According to r²SCAN, MgTiFe4 (No. 216) has a formation energy of 0.0 eV per atom.

At the r²SCAN level, Ba2LaPd (No. 129) shows a formation energy of -0.4 eV per atom.

According to r2SCAN+rVV10, CsKAu2Te2 (P-3m1) has a formation energy of -0.7 eV per atom.

At the r²SCAN level, Cu4Zn3 (No. 139) shows a formation energy of -0.1 eV per atom.